{"compound": "Mg₅Y₃", "space_group": "Cmmm", "system": "Li replacing Mg (LiMg) (site 3 of 3), 1 in 20", "method": "r2SCAN+SOC", "average DOS within approximately ±0.4 eV of the Fermi level [states/eV per atom]": 0.792}
{"compound": "CaCu₆Si₂", "space_group": "P4/mmm", "system": "neutral Cu-on-Si antisite (CuSi), 36-atom cell", "method": "DFT-HSE06", "average DOS within approximately ±0.4 eV of the Fermi level [states/eV per atom]": 0.274}
{"compound": "YbCo₂", "space_group": "Fd-3m", "system": "Mn replacing Co (MnCo), 1 in 16", "method": "DFT-PBEsol", "remark": "doubtful", "average DOS within approximately ±0.4 eV of the Fermi level [states/eV per atom]": 2.713, "net spin magnetic moment per cell [μB]": 22.98, "largest local spin magnetic moment μ_spin [μB]": 2.717}
{"compound": "Sc₄BiAsSe₂", "space_group": "P2/m", "method": "r2SCAN+SOC", "average DOS within approximately ±0.4 eV of the Fermi level [states/eV per atom]": 0.451}
{"compound": "Ca4Ni3Bi8", "space_group": "P-4m2", "method": "r2SCAN+rVV10", "average DOS within approximately ±0.4 eV of the Fermi level [states/eV per atom]": 0.627}
{"compound": "TiTaC", "space_group": "R3m", "system": "neutral Ti vacancy defect (VTi) (site 1 of 2), 24-atom cell", "method": "DFT-PBEsol", "average DOS within approximately ±0.4 eV of the Fermi level [states/eV per atom]": 0.542}
{"compound": "YCuAs2", "space_group": "C2/m", "system": "neutral O interstitial, 32-atom cell", "method": "DFT-PBEsol", "average DOS within approximately ±0.4 eV of the Fermi level [states/eV per atom]": 0.176}
{"compound": "MgTiPd", "space_group": "P4/nmm", "system": "neutral Pd-on-Ti antisite, 54-atom cell", "method": "DFT-PBEsol", "average DOS within approximately ±0.4 eV of the Fermi level [states/eV per atom]": 0.594}
{"compound": "MgYNiCu", "space_group": "F-43m", "system": "neutral Mg-on-Cu antisite (MgCu), 32-atom cell", "method": "DFT-PBEsol", "average DOS within approximately ±0.4 eV of the Fermi level [states/eV per atom]": 0.676}
{"compound": "Ba₃Sc₂ZrO₉", "space_group": "P-3m1", "system": "Mg replacing Sc (MgSc), 16.7% Mg", "method": "DFT-HSE06", "average DOS within approximately ±0.4 eV of the Fermi level [states/eV per atom]": 0.647}
{"compound": "PdCoGe", "space_group": "P4/nmm", "method": "DFT (LDA)", "average DOS within approximately ±0.4 eV of the Fermi level [states/eV per atom]": 0.986, "spin polarization P close to the Fermi level [%]": -41.89, "largest local spin magnetic moment μ_spin [μB]": 0.532}
{"compound": "LiIrF₆", "space_group": "R-3", "system": "neutral Li-on-Ir antisite (LiIr), 32-atom cell", "method": "DFT-HSE06", "average DOS within approximately ±0.4 eV of the Fermi level [states/eV per atom]": 0.119, "spin polarization P close to the Fermi level [%]": -99.72, "net spin magnetic moment per cell [μB]": 4, "largest local spin magnetic moment μ_spin [μB]": 1.231}